BaIrO4 in P-1 was studied in r2SCAN meta-GGA (remark: without scattering by spins), where its κ$_{ph}$,a (300 K, r2SCAN BTE) equals 1.21 W/m-K, its κ$_{lat}$,b (300 K, BTE, r2SCAN) equals 4.03 W/m-K, its κ$_{ph}$ ∥ c (300 K, BTE, r2SCAN) equals 1.26 W/m-K, its direction-averaged phonon thermal conductivity of the isotopically pure crystal at 300 K from the Boltzmann transport equation with r2SCAN equals 2.17 W/m-K and its lattice thermal conductivity along the most conductive direction at 300 K (BTE, r2SCAN) equals 4.07 W/m-K.